DFT results

Task: estimate the PBEsol result for a mercury dopant on an indium site in YScInN3 (space group P3m1, #156) (1/4 substitution) (remark: doubtful).
Answer: ΔE_sub 3.04 eV

Task: estimate the r2SCAN result for Te substituting for P in Al3NPAs (space group P3m1) (1 in 4).
Answer: ΔE_sub 1.78 eV

Task: estimate the PBEsol result for N substituting for O (next to 2 Ti) in Ba2NbTiO6 (space group P4/mmm) (1 in 24).
Answer: ΔE_sub 3.42 eV

Q: What does rSCAN give for a tantalum dopant on a hafnium site (next to 6 C) in Hf4C3N (space group Pm-3m, #221) (1/16 substitution) (remark: doubtful: it includes the strain energy of another functional's geometry)?
A: The ΔE_sub is 0.67 eV.

Q: What does PBE give for a nitrogen dopant on a carbon site (site 6 of 6) in GeSi5C6 (space group P3m1, #156) (1/24 substitution)?
A: The ΔE_sub is 0.21 eV.

Q: What does r2SCAN give for a germanium dopant on an arsenic site (site 2 of 2) in ordered AlP0.25As0.75 (space group Pmm2, #25) (1/12 substitution) (remark: doubtful)?
A: The ΔE_sub is 2.25 eV.

Q: What does PBEsol give for a tungsten dopant on an antimony site in famatinite-type Cu3SbSe4 (1/4 substitution)?
A: The ΔE_sub is 0.67 eV.

Task: estimate the r2SCAN result for a boron dopant on a germanium site in Ge3C5 (space group P-43m, #215) (1/24 substitution).
Answer: ΔE_sub 0.00 eV

Q: What does PBE give for a sulfur dopant on a nitrogen site in osbornite (TiN) (1/16 substitution) (remark: doubtful)?
A: The ΔE_sub is 2.79 eV.

Task: estimate the PET-OMAD-S+D3(BJ) (machine-learned potential) result for a silicon dopant on an aluminum site (site 1 of 3) in ordered In0.5Al0.5P0.5As0.5 (space group P3m1, #156) (1/9 substitution).
Answer: ΔE_sub 0.94 eV

Task: estimate the r2SCAN result for a phosphorus dopant on a sulfur site (site 1 of 6) in Cd5HgS6 (space group P3m1, #156) (1/18 substitution).
Answer: ΔE_sub 2.67 eV

Q: What does LDA give for Fe substituting for Nb in WNbS3Te (space group P3m1) (1 in 4) (remark: doubtful: it includes the strain energy of another functional's geometry)?
A: The ΔE_sub is 0.69 eV.

Q: What does r2SCAN+D3(BJ)-ATM give for As substituting for Sb (site 1 of 7) in Ga4Al3Sb7 (space group Cm) (1 in 21) (remark: doubtful: it includes the strain energy of another functional's geometry)?
A: The ΔE_sub is -0.59 eV.

Task: estimate the PET-OMat-S (machine-learned potential) result for an aluminum dopant on a tungsten site in TaWS3Te (space group P3m1, #156) (1/4 substitution) (remark: doubtful: it includes the strain energy of another functional's geometry).
Answer: ΔE_sub 1.42 eV

Task: estimate the SevenNet-0+D3(BJ) (machine-learned potential) result for a fluorine dopant on an oxygen site (site 1 of 4) in ScAlTa2O8 (space group Imm2, #44) (1/24 substitution).
Answer: ΔE_sub -0.25 eV

Task: estimate the LDA result for Fe substituting for Ga (site 1 of 3) in Ga3Al2As5 (space group Cm) (1 in 9) (remark: doubtful: it includes the strain energy of another functional's geometry).
Answer: ΔE_sub 2.14 eV

Q: What does PBE give for an indium dopant on a cadmium site (site 2 of 2) in ordered Mg0.5Cd0.25Zn0.25O (space group Cm, #8) (1/4 substitution)?
A: The ΔE_sub is 0.12 eV.

Task: estimate the PBE+D3 result for a zinc dopant on a gallium site (site 5 of 5) in InGa5P2As4 (space group P3m1, #156) (1/15 substitution) (remark: doubtful: it includes the strain energy of another functional's geometry).
Answer: ΔE_sub 0.68 eV

Task: estimate the PBEsol result for a zirconium dopant on a titanium site (site 2 of 2) in ordered Hf0.25Ti0.75N (space group R-3m, #166) (1/12 substitution).
Answer: ΔE_sub 0.21 eV

Q: What does PET-OMat-S+D3(BJ) (machine-learned potential) give for a phosphorus dopant on a selenium site (next to 1 Pt and 2 Sn) in SnPtS2Se2 (space group Pm, #6) (1/8 substitution)?
A: The ΔE_sub is 1.14 eV.

Task: estimate the PBE result for a gallium dopant on a germanium site in GeSi2O6 (space group C2, #5) (1/4 substitution) (remark: doubtful: it includes the strain energy of another functional's geometry).
Answer: ΔE_sub 1.94 eV

Task: estimate the WC result for Zn substituting for Cd in Li2CdGeSe4 (space group I-42m) (1 in 5) (remark: doubtful: it includes the strain energy of another functional's geometry).
Answer: ΔE_sub -0.07 eV

Q: What does PBEsol give for a platinum dopant on a sodium site in Na2SO4-V (1/8 substitution)?
A: The ΔE_sub is 6.37 eV.

Q: What does revPBE give for a bismuth dopant on a tellurium site in Mg3CTe (space group Pm-3m, #221) (1/8 substitution) (remark: doubtful: it includes the strain energy of another functional's geometry)?
A: The ΔE_sub is 1.60 eV.